Simulation summary

Task: estimate the r²SCAN result for the (010) surface of Zr2Ni3Ga5 (Cmc21) (no spin).
Answer: work function 4.60 eV

Task: estimate the r²SCAN+U ΔSCF, scaled to measurement result for scheelite WCaO4.
Answer: estimated energy of Ce³⁺'s lowest 4f-5d absorption 3.49 eV

Task: estimate the DD-r²SCANH with spin-orbit coupling result for trigonal Zn4MgTe5 (P3m1).
Answer: calculated band gap 2.34 eV

Task: estimate the r²SCAN+rVV10 result for BaAs2 (P21/m) (remark: another defect is cheaper).
Answer: energy of the cheapest swap of two unlike atoms 2.06 eV

Task: estimate the r²SCAN+rVV10 result for the orthorhombic GaNdTe2(111) surface (Cmcm).
Answer: surface energy 0.62 J/m2

Q: What does r²SCAN+rVV10 give for MgZn4O5 (P3m1)?
A: The density is 5.19 g/cm³, the energy above competing phases is 26 meV/atom and the cohesive energy is 4.19 eV/atom.

Task: estimate the r²SCAN result for Lu2NiIn2Sn4 (Cmmm).
Answer: volume 23.2 Å³/atom

Q: What does r²SCAN give for tetragonal AlSr2SbO6 (I4/m)?
A: The hole self-trapping energy is 0.232 eV and the depth of the self-trapped hole's level is 1.10 eV.

Q: What does r²SCAN give for the hexagonal InY2(10-12) surface (P63/mmc)?
A: The surface energy is 1.12 J/m2.

Task: estimate the r²SCAN result for the hexagonal InCuDy(21-31) surface (P-62m).
Answer: surface energy 1.33 J/m2

Task: estimate the r²SCAN result for the orthorhombic Al5Rh3Ca2(101) surface (Ibam).
Answer: work function 3.75 eV

Q: What does HSE06, of the electrons alone, at long wavelengths give for wolframite-type TaScO4?
A: The birefringence is 0.091 and the refractive index is 2.078.

Q: What does r²SCAN give for the tetragonal Ca5Si3(112) surface (I4/mcm)?
A: The surface energy is 0.79 J/m2.

Experiment gives VS (P63/mmc) a formation enthalpy of -188 kJ/mol (B8, 298 K).
Q: What does r²SCAN give for hexagonal VS (P63/mmc)?
A: The energy of formation is -1.32 eV/atom.

Q: What does r²SCAN give for cubic Ga16Ir7Sc6 (Fm-3m)?
A: The density is 9.63 g/cm³, the energy above competing phases is 58 meV/atom, the cohesive energy is 4.82 eV/atom and the states at Fermi level is 0.52 per eV per atom.

Task: estimate the RPA, on RPBE's structures result for the SnZr2C MAX phase(0001) surface.
Answer: adsorption energy of CO in the RPA -2.42 eV

Task: estimate the r²SCAN0 result for trigonal CrY7Lu8O24 (P-3m1).
Answer: energy of formation -3.71 eV/atom

Q: What does r²SCAN+rVV10 give for cubic Lu2Ge2O7?
A: The bulk modulus is 231 GPa.

Task: estimate the r²SCAN result for orthorhombic YRb5O4 (Pbca).
Answer: energy of formation -1.80 eV/atom

Q: What does r²SCAN give for Co4Al3Ge (R-3m)?
A: The largest atomic moment is 0.79 μB, the magnetisation is 0.00 T, the size of the spin polarisation at Fermi level is 0.00 % and the lead of parallel spins over the best other order is -13 meV per magnetic atom.

Task: estimate the HSEsol result for Ga2Te5 (I4/m).
Answer: volume 30.6 Å³/atom

Q: What does r²SCAN give for the rhombohedral Mg2SeS(10-14) surface (R-3m)?
A: The ionization energy is 5.32 eV.

Task: estimate the HSE06 result for rhombohedral Al12ZnSr7O24Se2 (R3m).
Answer: volume 17.0 Å³/atom

Task: estimate the r²SCAN result for trigonal PdNi2Sc6 (P-3m1).
Answer: volume 18.9 Å³/atom

Task: estimate the r²SCAN result for the triclinic Al8PdSi7O28(10-1) surface (P1) (remark: may be polar).
Answer: surface energy 1.17 J/m2

Q: What does r²SCAN+rVV10 give for cubic perovskite SrTaO3 (Pm-3m)?
A: The density is 8.08 g/cm³, the energy above competing phases is 69 meV/atom, the cohesive energy is 6.95 eV/atom and the states at Fermi level is 0.22 per eV per atom.

Q: What does r²SCAN give for orthorhombic In2Mg4La (Pnnm)?
A: The energy of formation is -0.32 eV/atom.

Task: estimate the r²SCAN0 result for CrHf7O16 (P1).
Answer: calculated band gap 3.88 eV

Task: estimate the r²SCAN+rVV10 result for Pb2Te3 (C2/c).
Answer: bulk modulus 31 GPa

Task: estimate the rev-vdW-DF2 result for monoclinic YCCl (C2/m).
Answer: net moment 0.00 μB/atom

Q: What does G0W0 with the Bethe-Salpeter equation (from r²SCAN) give for YAlTeO6 (P-31c)?
A: The energy of the lowest direct exciton by G0W0 and the Bethe-Salpeter equation is 5.57 eV and the calculated binding energy of the exciton that the optical gap counts is 1.14 eV.

Task: estimate the r²SCAN result for triclinic Nb4Cu8Y3Sr8SiO32 (P1).
Answer: density 5.72 g/cm³, energy above competing phases 112 meV/atom, cohesive energy 5.72 eV/atom and states at Fermi level 0.07 per eV per atom